hybrid DFT (HSE06) predicts that Ag₃Gd₃Ge₂Si in P-6 (remark: doubtful: it includes the strain energy of another functional's geometry) has an energy of mixing ΔE_mix (reference states: GdAgSi and GdAgGe, both in space group P-62m) of -0.189 meV atom⁻¹.